r2SCAN predicts that the (001) surface plane of La5Si3 (I4/mcm) (terminated by a half-occupied layer of Si, with 2 La beneath) has a surface energy of 0.75 J m⁻².
r2SCAN predicts that the (10-10) surface plane of Li2IrSi3 (P6_3/mmc) (Li2Si-terminated, with 2 Si beneath) has a surface energy of 1.02 J m⁻².
r2SCAN gives the (201) surface plane of Mn2SnS4 (Cmmm) (Mn2SnS4-terminated, with Mn2SnS4 beneath) a surface energy of 0.37 J m⁻².
r2SCAN gives the (11-1) surface plane of Ca2Pd2Ga (C2/c) (Ga-terminated, with Ca beneath) a surface energy of 0.96 J m⁻².
r2SCAN predicts that the (11-20) surface plane of SrPdTeO6 (P312) (terminated by 2 O, with O beneath) has a surface energy of 1.54 J m⁻².
r2SCAN+U predicts that the (011) surface of Ag2VO(P2O7) (P21/c) (ending in half a plane of O over half a plane of O and Ag2O) has a surface energy of 0.54 J m⁻².
r2SCAN gives the (001) surface plane of Pt2NiGe (Fmmm) (terminated by a half-occupied layer of Pt, with Ge beneath) a surface energy of 1.94 J m⁻².
r2SCAN gives the (10-1) surface of K4Mo2O6S2·3H2O (C2/c) (ending in K over S) a surface energy of 0.21 J m⁻².
r2SCAN gives the (11-1) surface plane of Ca2(O2)F2 (C2/m) (F-terminated, with O beneath) a surface energy of 0.55 J m⁻².
r2SCAN+rVV10 gives the (111) surface plane of Cs2PtCl4 (P4/mmm) (Cl-terminated, with Cs2PtCl2 beneath) a surface energy of 0.20 J m⁻².
r2SCAN predicts that the (010) surface plane of La(SO4)Cl (P2_1/c) (La-terminated, with O beneath) has a surface energy of 0.57 J m⁻².
r2SCAN gives the (011) surface plane of AgVTeO5 (P2_1/c) (AgO-terminated, with Te and O beneath) a surface energy of 0.46 J m⁻².
r2SCAN predicts that the (010) surface plane of Ag3In2(PO4)3 (C2/c) (terminated by a half-occupied layer of Ag4O4, with 2 O beneath) has a surface energy of 0.81 J m⁻².
r2SCAN gives the (110) surface plane of CaLaZn3 (Cmcm) (La-terminated, with Ca beneath) a surface energy of 0.85 J m⁻².
r2SCAN gives the (01-12) surface plane of Hf5Al2C3 (R-3m) (Al-terminated, with Hf, Hf, C and HfC beneath) a surface energy of 2.02 J m⁻².
r2SCAN predicts that the (11-1) surface plane of BiMoO4F (C2/m) (O-terminated, with Mo, O and 2 O beneath) has a surface energy of 0.36 J m⁻².
r2SCAN predicts that the (110) surface plane of MgP2O6 (C2/c) (O-terminated, with P beneath) has a surface energy of 0.72 J m⁻².
r2SCAN predicts that the (0001) surface plane of B8 AlAs (terminated by a half-occupied layer of As, with Al beneath) has a surface energy of 0.82 J m⁻².
r2SCAN gives the (110) surface of ZrNi4Ag (F-43m) (ending in half a plane of Ni over ZrNi2Ag) a surface energy of 2.38 J m⁻².
r2SCAN gives the (110) surface plane of Cu3Al (P4/mmm) (terminated by a half-occupied layer of Cu, with CuAl beneath) a surface energy of 1.73 J m⁻².
r2SCAN gives the (101) surface plane of yavapaiite-type BaZr(PO4)2 (O-terminated, with O and 2 O beneath) a surface energy of 0.66 J m⁻².
r2SCAN gives the (110) surface plane of β-PbF2 (PbF2-terminated, with PbF2 beneath) a surface energy of 0.28 J m⁻².
r2SCAN+rVV10 predicts that the (010) surface of La2Te5 (Cmcm) (ending in 2 Te over La) has a surface energy of 0.18 J m⁻².
r2SCAN+U gives the (010) surface plane of Zn2WO4 (C2/c) (terminated by 2 O, with 2 Zn beneath) a surface energy of 0.29 J m⁻².
r2SCAN+U gives the (001) surface plane of CaFe2(P2O7)2 (P-1) (terminated by a half-occupied layer of CaFe, with O beneath) a surface energy of 0.96 J m⁻².
Measurements on Bi (phase not stated) find a mean surface energy of 0.55 J/m² (523 K). r2SCAN+rVV10 gives the (10-11) surface plane of rhombohedral Bi (R-3m) (Bi-terminated, with Bi beneath) a surface energy of 0.58 J m⁻².
r2SCAN gives the (0001) surface plane of Sc2InSe (P6_3/mmc) (terminated by a half-occupied layer of Se, with Sc beneath) a surface energy of 1.32 J m⁻².
r2SCAN gives the (100) surface plane of SrB4O7 (Pmn2_1) (terminated by a half-occupied layer of SrO, with B beneath) a surface energy of 1.44 J m⁻².
r2SCAN predicts that the (101) surface plane of LaIn2 (Imma) (La-terminated, with 2 In beneath) has a surface energy of 0.96 J m⁻².
r2SCAN gives the (010) surface plane of Ba3(CO3)Cl4 (Pnma) (Cl-terminated, with Ba and O beneath) a surface energy of 0.37 J m⁻².
r2SCAN predicts that the (100) surface plane of orthorhombic MgSiN2 (Pna2_1) (N-terminated, with MgSi, N and N beneath) has a surface energy of 2.11 J m⁻².
r2SCAN+rVV10 gives the (001) surface plane of K3Os(SO2)(CN)4·H2O (P-1) (terminated by H (out of NH), with H, O, 2 K, 2 N, O, 2 C, N (out of NH) and S beneath) a surface energy of 0.38 J m⁻².